{"compound": "monoclinic zirconia", "space_group": "P2₁/c", "system": "defect pair of zirconium-site gallium and oxygen-site chlorine (Ga_Zr–Cl_O), charge -1, spin 1/2, on the O site with 3 Zr at a mean 2.09 Å, about C1 symmetry, nucleus: Zr with 7 O at 2.07 to 2.27 Å, 3.18 Å from the atom with the most spin", "method": "HSE06", "remark": "hardly checked against measurements for such a metal; this charge is never the stable one; the orbital term is left out, and may be large; the isotropic part lacks core polarization", "⁹¹Zr anisotropic hyperfine coupling constant b (A∥ = a + 2b) [MHz]": -6.87}